crystal	symmetry	case	method	remark	result
monoclinic benzene (C6H6)	P21/c	+3% biaxial strain in the (001) plane	HSE06+D3	-	calculated band gap Eg 5.35 eV
Hg8SeTe7	Pmm2	-	MACE-MPA-0 (machine-learned potential)	-	volume 36.3 Å³/atom
tetragonal Mn3P	I-4, tetragonal	[001] axis strained uniaxially by -0.8%	HSE06	-	total magnetic moment per atom 2.26 μB per atom
monoclinic GdYO4	Cm, monoclinic	using the LuYO4 cell parameters	HSE06	-	total magnetic moment per atom 1.17 μB per atom
alpha-tantalum hemicarbide	-	under +1.12% shear between [1-100] and [0001]	PBEsol	doubtful: the k-mesh, or the interpolation on it, may be too coarse	electronic density of states near the Fermi level (within about 0.2 eV) 0.244 states/eV per atom
TiCu6Al6	Immm	-	EAM (force field)	-	volume 15.2 Å³/atom
triclinic C28H12F4N4O2S2	P-1, triclinic	at p = 1 GPa	HSE06+D3(BJ)	-	calculated band gap Eg 0.75 eV
orthorhombic Ru2TaVO8	Imm2, orthorhombic	-	HSE06	-	electronic density of states near the Fermi level (within about 0.4 eV) 0.291 states/eV per atom
hexagonal Ta2Nb2CrN5	P-6m2, hexagonal	-	r²SCAN	-	total magnetic moment per atom 0.10 μB per atom
monoclinic In3GaAl4SbAs7	Pm, monoclinic	(100) biaxial strain, ε∥ = +3.6%, ε⊥ = 0	r2SCAN0	-	calculated smallest direct gap 1.405 eV
monoclinic Pd6Ni2AuSn3	C2/m, monoclinic	-	PBEsol	-	formation energy per atom -0.40 eV atom⁻¹
orthorhombic In4GaP4Sb	Imm2, orthorhombic	-	MACE-MPA-0 (machine-learned potential)	-	volume 27.2 Å³/atom
Ta2Au9Ni	P4/mmm	-	SevenNet-0 (machine-learned potential)	-	bulk modulus K 157 GPa
cubic Ti6Ga2Se	Fm-3m, cubic	-	HSE06	-	formation energy per atom -0.38 eV atom⁻¹
orthorhombic SnGe3Se3Te	Amm2, orthorhombic	(100) plane strained biaxially by +1%	r2SCAN0	-	onset energy of strong light absorption (abs. coeff. 10/μm) 1.490 eV; reflectance (589 nm) 61.33 %; n at 589 nm 6.873; imaginary part of the refractive index at 589 nm 3.019; n at 193 nm 1.030; imaginary part of the refractive index at 193 nm 2.112
trigonal Na2LiMnH6	P-3m1, trigonal	-	MS-B86bl	-	maximum atom-resolved spin moment 1.975 μ_B
monoclinic In3Al2GaN5As	Cm, monoclinic	-	SCAN+rVV10	-	calculated band gap Eg 0.00 eV
monoclinic MgVO2	C2/m, monoclinic	-	MS-PBEl	-	formation energy per atom -2.33 eV atom⁻¹
trigonal Hf4ZrS6Se4	P3m1, trigonal	-	rev-vdW-DF2	-	electron effective mass m* 0.55 m_e
orthorhombic tantalum pentoxide	Pmmn, orthorhombic	[100] axis strained uniaxially by +1%	PBEsol	-	E(ε) − E(0) 1.010 meV atom⁻¹; tension-positive uniaxial stress 2.615 GPa
BaTi2SnO6	P4/mmm	-	HSEsol	-	calculated band gap Eg 2.44 eV
monoclinic Mg6Pd8SbAs	P2/m, monoclinic	(001) plane strained biaxially by -0.5%	r²SCAN	-	volume 15.9 Å³/atom
orthorhombic Zr3Pt	Cmcm, orthorhombic	-	PBEsol	-	volume 20.5 Å³/atom
rhombohedral Ti2ScN	R-3m, rhombohedral	-	optB88-vdW	-	volume 14.9 Å³/atom
tetragonal Pb6SiGeO2	P4/mmm, tetragonal	-	PBEsol	-	lowest zone-center optical phonon frequency (negative if imaginary) -62.18 cm⁻¹
rhombohedral C4H6N4O4	R-3, rhombohedral	-	MACE-MPA-0+D3(BJ) (machine-learned potential)	doubtful: it relaxed to a cell whose proportions differ from the given one's by over 8%; without LO-TO splitting	highest Γ-point phonon frequency 3336 cm⁻¹
orthorhombic Ba4Au2BiP	Pmmm, orthorhombic	-	r²SCAN	-	electron effective mass m* 0.20 m_e
C4H9PO4S	Pc	+1% uniaxial strain along [001]	MACE-MPA-0+D3(BJ) (machine-learned potential)	-	E(ε) − E(0) 0.045 meV atom⁻¹; tension-positive uniaxial stress 0.139 GPa
tetragonal BaAuZn2Si	I4mm, tetragonal	-	r²SCAN	-	electronic density of states near the Fermi level (within about 0.2 eV) 0.346 states/eV per atom; G_VRH 34.10 GPa; aggregate Young's modulus Y (VRH) 87.98 GPa; c11 120.0 GPa; c12 33.22 GPa; c13 55.74 GPa
InAl3BAs5	Cm	-	GW (G0W0 from HSE06)	-	calculated band gap Eg 1.61 eV
CsLiSe	Cmcm	-	PBEsol	without LO-TO splitting	highest Γ-point phonon frequency 613 cm⁻¹
monoclinic Zn2GeAs3	Cm, monoclinic	-	r²SCAN	-	density ρ 5.314 g/cc; average nearest-neighbour interatomic distance 2.429 angstrom; unit-cell edge length a 6.981 angstrom; unit cell dimension b 12.06 angstrom; c lattice constant 3.778 angstrom; ∠(a, c) of the conventional cell 122.7 degrees